DFT results

H interstitial near the interface of noncrystalline SiO2 on noncrystalline InGaZnO4 (model 2), 5.0 Å into the amorphous InGaZnO4 from interface 1, bonded to 1 O at charge +1, bonded to 2 In at charge -1 | TASK (remark: one site in one model; shallow levels aren't counted) | charge state stable throughout the band gap of amorphous InGaZnO4 1 e